Computed values

We ran LDA on a (112̄0)-oriented surface of NiAgAl₃ intermetallic (R3m) (4.2 Å thick layer) and found that its work function φ is 4.53 eV.
We ran HSE06 on a slab model of the (110) surface of Ru₄CuAl₅ intermetallic (slab thickness ca. 9 Å, Miller indices {310} in the underlying cubic lattice, Ir substitution at the outermost Ru positions) and found that its work function φ is 4.50 eV.
When KLa2TaO6 (C2/m) is calculated with HSE06, the cell parameter a is 12.77 Å, the cell length b is 5.790 Å and the cell parameter along the c axis is 8.901 Å.
We ran r2SCAN on Ca₈Pd₃Au₃Zn₂ intermetallic (Fmm2) and found that its formation energy is -0.67 eV/atom.
When a (001)-oriented surface of barium vanadium oxide Ba₂VO₄ (I4/mmm) (13.3 Å thick layer) is calculated with SevenNet-l3i5 (machine-learned potential), the E_surf is 0.23 J m-2.
When an ultrathin sheet of AcBrFI is calculated with HSE06, the theoretical max. energy gap near EF is 4.722 eV and the theoretical HOMO-LUMO gap is 4.722 eV.
We ran SOGGA on a neutral Pd-on-As antisite (8-fold site) in Pd2As (Cc) (36-atom cell, As-rich) (remark: doubtful: it includes the strain energy of another functional's geometry) and found that its energy of formation is 2.46 eV.
When MoRh₂Zn intermetallic (P4/mmm) is calculated with PBEsol, the cell parameter a is 2.793 Å and the cell parameter along the c axis is 7.056 Å.
Experimentally, undoped Al2O3 (phase not stated) has a band gap of 8.8 eV (approximate). We ran TASK on a neutral O vacancy (3-fold site) in Al₂O₃ (aluminum oxide) (Cm) (30-site supercell) and found that its theoretical max. energy gap near EF is 5.724 eV and its theoretical HOMO-LUMO gap is 5.724 eV.
We ran r2SCAN on the (100) surface of SrRuSb2 (P4/nmm) (6.5 Å film) and found that its nearest-neighbor distance averaged over all atoms is 2.891 Å, its slab thickness between the outermost nuclei is 5.072 Å and its shortest interatomic distance is 2.578 Å.
When a (112̄0)-oriented surface of YNi₄ZnSn₂ intermetallic (R3̄m) (4.2 Å thick layer) is calculated with PBEsol, the DOS near EF (about ±0.2 eV) is 0.893 states/eV per atom.
We ran HSE06 on the (110) surface of Ta3Ru (Fm-3m) (6.8 Å film) and found that its DOS near EF (about ±0.2 eV) is 0.730 states/eV per atom.